DFT results

Compound	Symmetry	Method	Enthalpy of formation [eV atom⁻¹]
GaAl2B2N5	Imm2	DFT-PBEsol	-1.0
SrSnS3	C2/m	DFT-PBEsol	-1.1
PbCdSnTe3	Imm2	DFT-r2SCAN	-0.4
GaAl2Bi3	Imm2	r²SCAN+SOC	0.0